Computed values

[HSE06@PBE] PdPtTe2S2, sheet: calculated electronic band gap = 1.90 eV
[r²SCAN] PbSb2O6-type strontium metaantimonate, neutral Sb self-interstitial, supercell of 27 atoms (remark: doubtful): total spin magnetic moment of the cell = 0.093 μB, maximum local spin moment = 0.007 μB
[GGA-PBE] rock-salt HfN (space group Fm-3m): electronic DOS in a window of about ±0.4 eV centered on the Fermi energy = 0.302 states/eV per atom
[MACE-MPA-0+D3(BJ) (machine-learned potential)] chalcopyrite zinc tin phosphide: average volume per atom = 22.6 Å^3/atom
[SCAN] CsCrAsPTe7 (space group P1): maximum local spin moment = 3.113 μB
[PET-OMat-S (machine-learned potential)] ReRu(10-10) (space group No. 166), 4.7 Å thin film: γ_surf = 2.78 J/m2
[PW91] Ge10SiCP12, 2D sheet: conduction band minimum below the vacuum level = 4.46 eV
[GGA-PBEsol] ThRhAl(10-10) (space group No. 189), 6.1 Å thin film: electronic DOS in a window of about ±0.2 eV centered on the Fermi energy = 0.689 states/eV per atom